First-principles data

According to r2SCAN meta-GGA, MgCuIn [F-43m] has an elastic stiffness c44 of 25.68 GPa, a ν_VRH of 0.312, a longitudinal wave velocity of the polycrystalline aggregate of 4.232 km/s, a polycrystalline shear wave velocity of 2.213 km/s and a Debye temperature from elastic constants of 271.7 K. According to WC, KRbHgTe [#216] has an elastic stiffness c44 of 12.26 GPa, a ν_VRH of 0.256, a longitudinal wave velocity of the polycrystalline aggregate of 2.354 km/s, a polycrystalline shear wave velocity of 1.349 km/s and a Debye temperature from elastic constants of 135.0 K. At the PET-MAD-S 1.6 (machine-learned potential) level, Rb4SeTe [P4/mmm] shows an elastic stiffness c44 of 5.40 GPa, a ν_VRH of 0.298, a longitudinal wave velocity of the polycrystalline aggregate of 2.611 km/s, a polycrystalline shear wave velocity of 1.401 km/s and a Debye temperature from elastic constants of 128.9 K. According to vdW-DF, TiRhBi [F-43m] has an elastic stiffness c44 of 24.29 GPa, a ν_VRH of 0.375, a longitudinal wave velocity of the polycrystalline aggregate of 4.013 km/s, a polycrystalline shear wave velocity of 1.793 km/s and a Debye temperature from elastic constants of 215.7 K. At the GGA-PBEsol level, AgZrRuRh [F-43m] shows an elastic stiffness c44 of 85.09 GPa, an intraband plasma frequency ωp (isotropic average) of 4.081 eV, a product of resistivity and electron mean free path, averaged over directions of 9.996 10⁻¹⁶ Ω m² and a ν_VRH of 0.398. At the GGA-PBEsol level, CdZn3S2Te2 [R3m] shows an elastic stiffness c44 of 18.04 GPa, a ν_VRH of 0.326, a longitudinal wave velocity of the polycrystalline aggregate of 3.995 km/s, a polycrystalline shear wave velocity of 2.028 km/s and a Debye temperature from elastic constants of 232.3 K. At the PET-OMAD-S (machine-learned potential) level, RbMgInCl6 [#149] shows an elastic stiffness c44 of 6.23 GPa, a ν_VRH of 0.317, a longitudinal wave velocity of the polycrystalline aggregate of 3.001 km/s, a polycrystalline shear wave velocity of 1.554 km/s and a Debye temperature from elastic constants of 167.0 K. At the MACE-MPA-0 (machine-learned potential) level, PtPdCuSn [I-4m2] shows an elastic stiffness c44 of 54.13 GPa, a ν_VRH of 0.376, a longitudinal wave velocity of the polycrystalline aggregate of 3.921 km/s, a polycrystalline shear wave velocity of 1.747 km/s and a Debye temperature from elastic constants of 234.1 K. According to EAM (force field), Cu3PtNi2 [#156] has an elastic stiffness c44 of 47.10 GPa, a ν_VRH of 0.334, a longitudinal wave velocity of the polycrystalline aggregate of 4.331 km/s, a polycrystalline shear wave velocity of 2.164 km/s and a Debye temperature from elastic constants of 316.9 K. According to PET-OMat-S (machine-learned potential), LaAu2In2 [I4/mmm] has an elastic stiffness c44 of 21.17 GPa, a ν_VRH of 0.419, a longitudinal wave velocity of the polycrystalline aggregate of 3.003 km/s, a polycrystalline shear wave velocity of 1.124 km/s and a Debye temperature from elastic constants of 130.6 K. According to SevenNet-0 (machine-learned potential), Ta6CN2 [#162] has an elastic stiffness c44 of 82.70 GPa, a ν_VRH of 0.368, a longitudinal wave velocity of the polycrystalline aggregate of 5.017 km/s, a polycrystalline shear wave velocity of 2.295 km/s and a Debye temperature from elastic constants of 321.4 K. According to PBEsol+SOC, OsPdBi [#216] has an elastic stiffness c44 of 34.07 GPa, a ν_VRH of 0.422, a longitudinal wave velocity of the polycrystalline aggregate of 3.597 km/s, a polycrystalline shear wave velocity of 1.323 km/s and a Debye temperature from elastic constants of 164.9 K. At the HSE12s level, Cs2GeF4Br2 [#139] shows an elastic stiffness c44 of 2.48 GPa, a highest Gamma-point phonon wavenumber of the calculated cell of 609.5 cm^-1, a ν_VRH of 0.346, a longitudinal wave velocity of the polycrystalline aggregate of 2.220 km/s, a polycrystalline shear wave velocity of 1.078 km/s and a Debye temperature from elastic constants of 117.0 K. At the GGA-PBEsol level, Sr3Bi2 (tristrontium dibismuthide) [#148] shows an elastic stiffness c44 of 16.73 GPa, a ν_VRH of 0.251, a longitudinal wave velocity of the polycrystalline aggregate of 2.981 km/s, a polycrystalline shear wave velocity of 1.718 km/s and a Debye temperature from elastic constants of 167.6 K. According to PET-OMat-S (machine-learned potential), Sc2Ag2C [R-3m] has an elastic stiffness c44 of 32.65 GPa, a ν_VRH of 0.314, a longitudinal wave velocity of the polycrystalline aggregate of 4.596 km/s, a polycrystalline shear wave velocity of 2.394 km/s and a Debye temperature from elastic constants of 306.2 K. According to SevenNet-0 (machine-learned potential), La2AuZnSi2 [#187] has an elastic stiffness c44 of 21.49 GPa, a ν_VRH of 0.369, a longitudinal wave velocity of the polycrystalline aggregate of 3.812 km/s, a polycrystalline shear wave velocity of 1.736 km/s and a Debye temperature from elastic constants of 204.7 K.